Formula & Symmetry & Functional & Remark & Bulk over shear modulus & Longitudinal sound speed [km/s] & Transverse sound speed [km/s] & Mean sound speed [km/s] & Debye temperature [K] & Minimum lattice thermal conductivity [W/(m K)] \\
\hline
La2PdAgAs2O2 & P-4m2 & r2SCAN meta-GGA & metallic, and in good metals electrons carry most of the heat & 2.33 & 4.24 & 2.22 & 2.48 & 276 & 0.68 \\
LaFeGa & C2/m & r2SCAN meta-GGA & metallic, and in good metals electrons carry most of the heat & 2.00 & 3.72 & 2.04 & 2.27 & 243 & 0.56 \\